Calculated properties

crystal & space group & system & theory & DOS near E$_F$ (about ±0.4 eV) [states/eV per atom] \\
\hline
ZrTi$_2$N$_3$ & I4/mmm & V$_\text{Ti}^{0}$ defect, supercell of 30 atoms & DFT (r2SCAN) & 0.273 \\